{"compound": "unpassivated InAs(110) surface", "system": "etch step COF2(g) → COF (on 1 As) + F (on 1 In) (COF2 breaking its C-F bond), 1.57 nm² surface cell", "method": "RPBE//r2SCAN+rVV10", "remark": "not checked against measurements", "initial-state adsorption energy E_ads (negative values indicate binding) [eV]": 0.06, "reaction energy ΔEr from the isolated reactants to the product [eV]": -0.47}
{"compound": "amorphous oxide with a metal composition of In:Ga:Zn = 3:1:1", "system": "O atom (bonded to 3 In; 3.25 Å from the defect) at an O vacancy (charge 0; the missing O was bonded to 3 In and 1 Zn; nearest metals In at 1.8 Å, In at 2.1 Å, Zn at 2.4 Å, In at 2.4 Å and Ga at 2.9 Å)", "method": "r2SCAN meta-GGA", "remark": "not checked against measurements; a learned potential made the glass; with the core hole its sign may differ", "ΔEB(O 1s, initial state) with respect to the pristine-film O average [eV]": 0.21, "ΔEB(O 1s, initial state) with respect to the same site in the defect-free cell [eV]": 0.44}
{"compound": "reaction Zr(CH3)Cp2Cl* + H* → ZrCp2Cl* + CH4* on Al-terminated D023-ZrAl3(110)", "method": "harmonic transition-state theory on rev-vdW-DF2", "remark": "this method missed its lab check on barriers", "lg(k_rev/s⁻¹) at 300 °C, site-normalised, unit coverages": -2.2}
{"compound": "titanium mononitride (TiN)", "space_group": "Fm-3m", "system": "(153) surface, unreconstructed step, vicinal (111) with Ti-terminated terraces, lowest-energy edge in PBEsol at midway chemical potentials, least-coordinated atom Ti (3 neighbours), 1 extra N atom per period compared with bulk and terraces", "method": "LDA on rescaled PBEsol geometries", "remark": "not checked against measurements", "E_surf (chemical potentials midway between the pure elements' limits) [J/m2]": 3.2}
{"compound": "aqueous [VOF2(OH)2]²⁻", "system": "trigonal bipyramidal, doublet", "method": "B3LYP-D4/C-PCM with 12 explicit outer waters", "mean distance from vanadium to the coordinated fluorine atoms [Å]": 1.937, "d_avg(V=O) [Å]": 1.619, "⟨r(V–OOH)⟩ [Å]": 1.934, "number of hydrogen bonds donated to outer-sphere water molecules": 0.00, "count of accepted hydrogen bonds from outer-sphere water": 8}
{"compound": "magnesia (MgO)", "system": "N-on-O substitution complexed with a N-on-O substitution, charge +2, spin 1, about D2h symmetry, nucleus: Mg with 4 O at 1.91 to 2.17 Å and 2 N at 2.01 to 2.03 Å, 2.01 Å from the atom with the most spin, mean of 2 alike", "method": "DD-PBE0 on HSE06 geometries", "²⁵Mg NQCC [MHz]": 10.6, "net unpaired spin inside the atomic Voronoi polyhedron [electrons]": 0.033}
{"compound": "gaseous InH(NEt2)", "system": "name: (diethylamido)hydridoindium", "method": "binary-encounter-Bethe (BEB) theory on G0W0 levels//ωB97X-D3(BJ)", "remark": "not checked against measurements", "electron-impact ionization rate constant (Maxwellian EEDF, Te = 2 eV) [m³/s]": 9.9e-16, "electron-impact ionization rate constant (Maxwellian EEDF, Te = 3 eV) [m³/s]": 5.9e-15, "electron-impact ionization rate constant (Maxwellian EEDF, Te = 5 eV) [m³/s]": 3.2e-14, "electron-impact ionization rate constant (Maxwellian EEDF, Te = 10 eV) [m³/s]": 1.5e-13}
{"compound": "β-phase Si3N4(0001) with mixed surface termination, 6.0 NH2 plus 6.0 NH per nm²", "system": "etch step (*N)2(*NH)Si(NH2) + HF(g) → (*N)(*NH)SiF(NH2) + *NH (HF breaking the Si-N back bond (to *N), with a neighbouring group of the surface as the proton's relay), 1.50 nm² surface cell", "method": "RPBE//r2SCAN+rVV10", "remark": "r2SCAN+rVV10 missed its lab check on barriers", "activation energy of the reverse reaction [eV]": 1.54}
{"compound": "Ag_Ta substitutional defect in amorphous Ta39Al14N47", "system": "mean value over the sites sampled", "method": "r2SCAN meta-GGA", "remark": "not checked against measurements; a learned potential made the glass; some hops differ from the host atom's; some hops don't start from their lowest state; only 2 sites gave a value; sites were chosen for an easy hop of the host's atom", "defect-pair binding energy with a neighbouring V_Ta (positive: attractive, negative: repulsive) [eV]": -0.45, "activation energy offset from tantalum self-diffusion by vacancy hopping (migration energy difference minus vacancy binding energy) [eV]": -0.76}
{"compound": "clean Pt(111)", "system": "reaction N2H4 → NH2* + NH2* (dissociative adsorption), 1.07 nm² surface cell", "method": "RPBE//r2SCAN+rVV10", "remark": "not checked against measurements; a structure isn't fully relaxed; its electronic state is in doubt", "overall reaction energy, from the separated reactants to the product [eV]": -0.24}
{"compound": "reconstructed variant of F-bearing amorphous Al2O3", "system": "one impact of a neutral 25 eV Ar atom, perpendicular impact 0.1 Å from the topmost atom (F), trajectory 0.07 Å from F at +1.3 Å relative to the top and 0.98 Å from Al at the top, substrate T = 0 K", "method": "r2SCAN molecular dynamics", "remark": "one trajectory, not a mean; a learned potential made the glass", "maximum depth d_max of Ar below the topmost host atom (negative above it) [Å]": -0.31, "minimum projectile–Al distance along the trajectory [Å]": 2.70, "minimum projectile–F distance along the trajectory [Å]": 1.54, "minimum projectile–O distance along the trajectory [Å]": 2.49, "maximum recoil energy of any Al target atom [eV]": 3.80, "maximum recoil energy of any O target atom [eV]": 1.51}
{"compound": "SiO2 on (111) silicon", "system": "Si atom (bonded to 4 Si at 2.33 to 2.37 Å; 3.3 Å from the defect's centre; 7.0 Å into the Si from the interface) at interstitial H (charge +1; 9.0 Å into the Si from the interface) in a stack", "method": "r2SCAN ΔSCF on HSE06 geometries", "remark": "atoms' shifts narrowly missed their lab check; one small model of the interface; the frozen core made Si's shifts 12% too large in test molecules", "Si 2p chemical shift relative to the same atom in the absence of the defect [eV]": 0.46}
{"compound": "5-ML MoSe2 with AbA/BcB/AbA/CaC/AbA interlayer registry", "system": "stacking listed bottom to top, anions in uppercase", "method": "HSE06 on r2SCAN+rVV10 geometries", "remark": "not checked against measurements", "mean electrostatic potential at the atomic positions in layer 2 referenced to that in layer 1 (bottom layer counted first) [mV]": -36.9, "mean electrostatic potential at the atomic positions in layer 3 referenced to that in layer 2 (bottom layer counted first) [mV]": 46.5, "mean electrostatic potential at the atomic positions in layer 4 referenced to that in layer 3 (bottom layer counted first) [mV]": 46.5, "mean electrostatic potential at the atomic positions in layer 5 referenced to that in layer 4 (bottom layer counted first) [mV]": -53.1}
{"compound": "amorphous In-Ga-Zn oxide (In:Ga:Zn = 3:2:1)", "system": "In atom (bonded to 6 O; 2.64 Å from the defect) at interstitial H (charge +1; as a hydroxyl; nearest metals Ga at 2.5 Å, In at 2.6 Å, In at 2.7 Å, In at 2.8 Å and In at 2.8 Å)", "method": "r2SCAN meta-GGA", "remark": "not checked against measurements; a learned potential made the glass; without the cell's charged background, about 0.2 eV higher per unit of positive charge; with the core hole its sign may differ", "ΔEB(In 1s, initial state) with respect to the pristine-film In average [eV]": -0.13, "ΔEB(In 1s, initial state) with respect to the same site in the defect-free cell [eV]": 0.25}
{"compound": "Ga+P co-substituted Hf0.5Zr0.5O2 with the tetragonal P42/nmc structure (cation-site fractions: 3.12% Ga, 3.12% P)", "system": "unstressed, disorder represented by a single Hf15Zr15GaPO64 quasirandom cell", "method": "HSE06 on r2SCAN+rVV10 geometries", "remark": "the same calculation in r2SCAN+rVV10 missed its lab check", "energy relative to the polar o-phase (Pca2_1) [meV per formula unit]": -26.5}
{"compound": "amorphous oxide with a metal composition of In:Ga:Zn = 2:3:1", "system": "O atom (bonded to 2 In and 1 Ga at 1.85 to 2.21 Å), quenched sample no. 3, free of defects", "method": "HSE06 on r2SCAN geometries", "remark": "such values missed their lab check; a learned potential made the glass", "NQCC C_Q for ¹⁷O [MHz]": 5.00}
{"compound": "tetragonal MoSi2(110) ∥ TiN(001) coincidence interface with Cl on an Mo site", "system": "one solute per 1.06 nm² of interface, lattice-matched at 6:12 surface cells with a 1.7° twist, mismatch strain of 2.7% and -3.8% taken up by TiN", "method": "r2SCAN meta-GGA", "remark": "not checked against measurements; an idealized interface, with no sites tried inside the TiN; a lower, rearranged form on a fracture surface isn't counted", "solute energy on the TiN fracture surface minus that on a substitutional site in bulk MoSi2 [eV]": -7.57}
{"compound": "(100) slab of the tetragonal P42/nmc polymorph of ZrO2 between short-circuited Ni(001) capacitor plates", "system": "8 cation planes thick, clamped to the polar phase's lattice, pseudocubic indices, fourfold axis in the plane along the polar phase's long axis, fcc Ni strained to fit the film, abrupt single-domain model, at the wider of its two interfaces", "method": "r2SCAN+rVV10", "remark": "not checked against measurements", "N_contacts/A for O(film)–Ni(electrode) [per nm²]": 15.0, "shortest O(film)–Ni(electrode) distance [Å]": 1.93, "average O(film)–Ni(electrode) contact distance [Å]": 1.98, "N_contacts/A for Zr(film)–Ni(electrode) [per nm²]": 26.3, "shortest Zr(film)–Ni(electrode) distance [Å]": 2.72, "average Zr(film)–Ni(electrode) contact distance [Å]": 3.15}
{"compound": "amorphous oxide with a metal composition of In:Ga:Zn = 1:2:1", "system": "O atom (bonded to 2 In and 2 Zn; 2.66 Å from the defect) at an O vacancy with one H 3.9 Å away (charge -1; as H on metal; the missing O was bonded to 1 In and 2 Ga; the metals nearest to the vacant site are In at 1.4 Å, Ga at 1.7 Å, Zn at 2.2 Å, Ga at 2.8 Å and Zn at 3.6 Å)", "method": "r2SCAN meta-GGA", "remark": "such values missed their lab check; a learned potential made the glass; metals trap two of the electrons, and in HSE06 such forms are almost never as stable as charge +1; the sign means little, as η is near 1", "NQCC C_Q for ¹⁷O [MHz]": 2.37, "quadrupolar asymmetry": 0.94}
{"compound": "PtAl2", "space_group": "Fm-3m", "system": "Cl migration by the interstitial mechanism, at rest Cl takes a site of Pt and pushes that atom out", "method": "r2SCAN meta-GGA", "remark": "not checked against measurements; the lowest interstitial has a host atom off its site, which may take a high barrier to reach; in the undisturbed crystal it would dissolve less, bind to vacancies much more strongly and perhaps move faster; an unconverged hop may be higher; reaching this path from the most stable site may cost more", "migration energy for three-dimensional diffusion excluding zero-point energy [eV]": 2.29, "zero-point-corrected energy barrier to three-dimensional migration [eV]": 2.29}
{"compound": "wurtzite GaN", "space_group": "P63mc", "system": "Ca on Ga's site next to interstitial H, charge +1, spin 1/2, about C1 symmetry, nucleus: Ca with 4 N at 2.20 to 2.28 Å, part of the defect, 2.28 Å from the atom with the most spin", "method": "r2SCAN on HSE06 geometries", "remark": "the isotropic part lacks core polarization", "isotropic ⁴³Ca hyperfine coupling a [MHz]": -6.58, "anisotropic ⁴³Ca hyperfine constant b (A∥ = a + 2b) [MHz]": -3.98}
{"compound": "reaction MoO2(acac)2* → MoO(acac)2* + O* on Mo(321) precovered with 5.4 CH3 per nm²", "system": "1.67 nm² cell, acac: acetylacetonate", "method": "r2SCAN+rVV10//rev-vdW-DF2", "remark": "the same calculation in rev-vdW-DF2 missed its lab check on clean surfaces' barriers; the barrier may be far too high, as the path may not begin at the reactant's lowest pose; the layer rearranges into a higher form than its reference, and a lower one may exist; the search may have missed a lower arrangement of the layer; the clean surface was searched harder than the layer; it binds differently on the clean surface", "ETS(covered) − ETS(clean), both relative to the gas phase [eV]": 3.45}
{"compound": "interstitial carbon close to the interface of Al2O3 with the (0001) face of 4H-SiC", "system": "4.4 Å into the 4H-SiC from interface 1, the Si face, (0001), of 4H-SiC against Al2O3, bonded to 1 C + 2 Si at charge +2, bonded to 1 C + 3 Si at charge -2, Fermi level at the VBM of 4H-SiC, against graphite", "method": "HSE06 hybrid DFT", "remark": "one site in one model; not checked against measurements", "ΔEf, charge state +2 [eV]": 3.97, "ΔEf, charge state +1 [eV]": 4.90, "ΔEf, charge state 0 [eV]": 6.52, "ΔEf, charge state -1 [eV]": 8.77, "ΔEf, charge state -2 [eV]": 11.55}
{"compound": "amorphous oxide with a metal composition of In:Ga:Zn = 1:4:1", "system": "O atom (neighbours Ga at 1.79 Å (which has 4 O), Ga at 1.84 Å (4 O), Ga at 1.93 Å (5 O); 2.23 Å from the defect) at an O vacancy (charge +2; the missing O was bonded to 3 Ga; nearest metals Ga at 2.4 Å, Ga at 2.7 Å, Ga at 2.9 Å, Ga at 3.3 Å and Ga at 3.5 Å)", "method": "LAK with a full core hole on r2SCAN geometries", "remark": "such values missed their lab check; a learned potential made the glass", "ΔE_onset (O K-edge XAS, relative to the same atom without the defect) [eV]": 0.33, "O K-edge absorption centroid shift relative to the same atom without the defect [eV]": 0.09}
{"compound": "amorphous HfO2 on amorphous SiO2", "system": "Hf atom (bonded to 6 O at 2.01 to 2.21 Å; bonded to the added O; 1.4 Å into the amorphous HfO2 from the interface) at interstitial O (charge +2; 1.8 Å into the amorphous HfO2 from the interface) in a stack", "method": "HSE06 hybrid DFT", "remark": "one small model of the interface; includes a wider rearrangement of the stack; atoms move off their sites", "ground-state IAO charge of Hf [e]": 1.59}
{"compound": "CO2(ads) on clean Al(111)", "system": "associative (non-dissociative) adsorption at 0.91 nm⁻²", "method": "rev-vdW-DF2", "remark": "the same calculation in r2SCAN+rVV10 missed its lab check; at best metastable, as a reacted form is lower in r2SCAN+rVV10", "adsorption energy, negative when adsorption is favourable [eV]": -0.60}
{"compound": "gaseous BF3(thf)", "system": "name: trifluoro(tetrahydrofuran)boron", "method": "CCSD(T)//ωB97X-D3(BJ)", "remark": "not checked against measurements", "VIE [eV]": 11.83, "adiabatic ionisation energy (cation relaxes to weakly associated fragments) [eV]": 9.96}
{"compound": "rutile stannic oxide", "space_group": "P42/mnm", "system": "Zn-on-Sn substitution complexed with a Ta-on-Sn substitution, q = +1, S = 1, approximate C1 symmetry", "method": "DD-PBE0 on HSE06 geometries", "integrated spin density summed over all O sites [electrons]": 2.03, "integrated spin density summed over all Sn sites [electrons]": -0.03, "integrated spin density summed over all Ta sites [electrons]": 0.00, "integrated spin density summed over all Zn sites [electrons]": 0.00}
{"compound": "amorphous indium-gallium oxide (2:1 In:Ga)", "system": "In atom (bonded to 5 O; to 6 O without the defect; 2.09 Å from the defect) at an O vacancy (charge 0; the missing O was bonded to 2 In and 2 Ga; nearest metals In at 1.8 Å, Ga at 1.8 Å, In at 2.1 Å, Ga at 2.3 Å and Ga at 3.7 Å)", "method": "r2SCAN meta-GGA", "remark": "such values missed their lab check, which had only other elements; a learned potential made the glass; the sign means little, as η is near 1", "¹¹⁵In quadrupolar coupling constant C_Q [MHz]": 255, "quadrupolar asymmetry": 0.94}
{"compound": "TS(RhCl(CO) + H2S → RhH(SH)Cl(CO), gas-phase oxidative addition)", "system": "S = 1 pathway", "method": "ωB97X-D3(BJ)", "magnitude of ν_imag [cm-1]": 603, "Hirshfeld partial charge summed over the first reactant's atoms [e]": 0.02, "sum of atomic spin populations over the first reactant": 1.60}
{"compound": "reaction Ru(cod)(CO)3* → Ru(cyclo[CCH2CH2CHCHCH2CH2CH])(CO)3* + H* on Ru(0001) precovered with 7.5 O per nm²", "system": "1.59 nm² cell, cod: 1,5-cyclooctadiene", "method": "harmonic transition-state theory on rev-vdW-DF2", "remark": "this method missed its lab check on clean surfaces' barriers; may be too fast, as any rise to the separated fragments isn't counted", "log₁₀ of the reaction probability per gas-surface collision at 300 °C, without blocking by the layer": 0.0}
{"compound": "HZO (HfZrO4)", "space_group": "Pc", "system": "Ta-on-Hf substitution complexed with a Si-on-Hf substitution, polar orthorhombic phase, Hf and Zr in alternate (001) planes, charge 0, spin 1/2, about C1 symmetry, nucleus: Zr with 7 O at 2.06 to 2.26 Å, 3.35 Å from the atom with the most spin", "method": "DD-PBE0 on HSE06 geometries", "remark": "this charge is never the stable one", "net unpaired spin inside the atomic Voronoi polyhedron [electrons]": 0.019}